Simulation summary

cyclo[CH(SiCl2)CHCHCHCH] adsorbed on Si/Ti-terminated C54-TiSi2(131) (axes a < b < c) / RPBE//rev-vdW-DF2 (remark: the same calculation in rev-vdW-DF2 missed its lab check; some starts fell apart, so it may be short-lived) / ΔEf [HCl(g)/SiH4(g)/CH4(g)/H2(g) reference] 4.24 eV
Cl interstitial in amorphous In-Ga-Zn-O (In:Ga:Zn = 1:2:1), at a site where it rests at charge -1 as a chloride ion, with Cl bonded to In at 2.56 Å, In at 2.68 Å, Fermi level at the conduction band minimum, against ½Cl2 / HSE06 (relaxed in HSE06) (remark: a learned potential made the glass; not checked against measurements; one site in one model) / formation energy in charge state -1 -1.33 eV
interstitial C near the interface of nitrided SiO2 on the polar faces of 4H-SiC, 5.5 Å into the amorphous SiO2 from interface 1, the Si face, (0001), of 4H-SiC against nitrided SiO2, bonded to 1 O + 1 Si at charge +2, bonded to 1 O + 2 Si at charge -1, Fermi level at the VBM of 4H-SiC, against graphite / HISS (remark: one site in one model; includes a wider rearrangement of the stack; the defect moves or rebonds away from this site; not checked against measurements) / defect formation energy in charge state -1 7.64 eV
cyclo-C(CH2CH2)CHCHCHCH_ads at the Ir(100) surface / r2SCAN+rVV10//rev-vdW-DF2 (remark: the same calculation in rev-vdW-DF2 missed its lab check) / formation energy w.r.t. CH4(g) + H2(g) 4.56 eV